First-principles data

Calculations on IrPdSi₂ (space group P4/mmm, no. 123) with r2SCAN+SOC yield a near-Fermi-level density of states (DOS, window half-width ≈ 0.2 eV) of 0.629 states/eV per atom and a ⟨vF⟩ of 4.961 10⁵ m/s.
Calculations on wurtzite magnesium telluride with HSE06@PBE yield a theoretical band gap of 3.28 eV. Experimentally, it has a band gap of 3.49 eV (β, wurtzite, direct).